Computed values

When BaSi₆N₈ (space group Imm2, orthorhombic) (start: r²SCAN, carriers: electrons) is calculated with G0W0 from r2SCAN, the electron mass by G0W0, in the lightest direction is 1.03 mₑ, the electron mass by G0W0, in the heaviest direction is 1.86 mₑ, the assured density-of-states mass of the electrons by G0W0 is 1.93 mₑ, the complexity factor of the electrons by G0W0 is 1.8 and the assured complexity factor of the electrons by G0W0 is 1.8. When CsZn₄P₃ (space group P4/mmm, tetragonal) (start: r²SCAN, carriers: electrons) is calculated with G0W0 from r2SCAN, the electron mass by G0W0, in the lightest direction is 0.17 mₑ, the electron mass by G0W0, in the heaviest direction is 33.81 mₑ, the assured density-of-states mass of the electrons by G0W0 is 0.63 mₑ, the complexity factor of the electrons by G0W0 is 3.8 and the assured complexity factor of the electrons by G0W0 is 3.8. We ran G0W0 from r2SCAN on SrAgP (space group P6₃/mmc, hexagonal) (start: r²SCAN, carriers: electrons) and found that its electron mass by G0W0, in the lightest direction is 0.08 mₑ, its electron mass by G0W0, in the heaviest direction is 0.31 mₑ, its assured density-of-states mass of the electrons by G0W0 is 0.11 mₑ, its complexity factor of the electrons by G0W0 is 1.1 and its assured complexity factor of the electrons by G0W0 is 0.9. When YCuW2O8 (space group P2/c) (start: r²SCAN, carriers: electrons) is calculated with G0W0 from r2SCAN, the electron mass by G0W0, in the lightest direction is 1.78 mₑ, the electron mass by G0W0, in the heaviest direction is 7.74 mₑ, the assured density-of-states mass of the electrons by G0W0 is 3.04 mₑ, the complexity factor of the electrons by G0W0 is 1.8 and the assured complexity factor of the electrons by G0W0 is 1.7.